With rev-vdW-DF2//r2SCAN+rVV10, we obtain for the etch reaction 1/2 Al2O3(s) + 3 HCOOH(g) → Al(HCOO)3(g) + 1.5 H2O(g) of Al₂O₃ in its bulk form (space group R-3c) (remark: only r2SCAN+rVV10 has a lab check's verdict) a net reaction energy per atom removed of 0.68 eV.
With RPBE//r2SCAN+rVV10, we obtain for the reaction Al* + 3 F* + pyridine(g) → AlF3(py)(g) (py = pyridine) at the added Al atom (originally bonded to 5 F) on alpha-AlF₃ (011̄2) slab with one surplus AlF₃ formula unit on the surface (1.92 nm² supercell) (remark: not checked against measurements) a net reaction energy per atom removed of 0.28 eV.
With HSE06-D3(BJ)//r2SCAN+rVV10, we obtain for the reaction Zr* + 4 F* + 4 Hhfac(g) → Zr(hfac)4(g) + 4 HF(g) at the added Zr atom (originally bonded to 6 F) on β-ZrF₄(100) slab with one ZrF₄ unit added (1.54 nm² supercell) (remark: r2SCAN+rVV10 missed its lab check on which materials etch) a net reaction energy per atom removed of 1.23 eV.